Computed values

Task: estimate the transition-state theory on HSE06-D3(BJ)//r2SCAN+rVV10 (no better than guessing on published processes) result for the initial uptake of PH3 with no inhibitor on clean Si(100)-p(2×2) with buckled dimers vs. amorphous SiO2 with 4.1 OH/nm² (precursor pressure at the surface 10 Pa) (remark: r2SCAN+rVV10 missed its lab check on sticking probabilities; first steps on ideal surfaces, not a film's selectivity; one patch of a glass that a learned potential made; the limits are for a further step that takes 1 s or no time; the slab has a lower form; this approach missed its lab check on selectivity; uptake on bare Si may be too low).
Answer: lower-bound log10 uptake selectivity (rate on bare Si over rate on SiO2) at 400 °C 16.8, lower-bound log10 uptake selectivity (rate on bare Si over rate on SiO2) at 500 °C 13.4, lower-bound log10 uptake selectivity (rate on bare Si over rate on SiO2) at 600 °C 10.3, upper-bound log10 relative uptake rate on clean, unpassivated Si with respect to SiO2 at 400 °C 20.9, upper-bound log10 relative uptake rate on clean, unpassivated Si with respect to SiO2 at 500 °C 19.8 and upper-bound log10 relative uptake rate on clean, unpassivated Si with respect to SiO2 at 600 °C 17.9